- V2TiMoS8 (space group Pmm2, orthorhombic), Cd substituting for vanadium (site 2 of 2), 1 in 4: r2SCAN+rVV10 density of states within about 0.4 eV of the Fermi level 0.423 states/eV per atom, spin polarisation near the Fermi level 43.38 %, net spin moment of the cell 5.231 μB, largest spin moment on one atom 0.996 μB